DFT results

| crystal | symmetry | system | functional | remark | energy measured from that of the Pm ordering with an unlike-pair fraction of 48% [meV per atom] |
|---|---|---|---|---|---|
| K3NaAg2SbBi | Pm | Pm chemical order, 52% hetero-pairs | PET-OMat-S (machine-learned potential) | doubtful: a label or description may not fit the structure that was computed | 2.346 |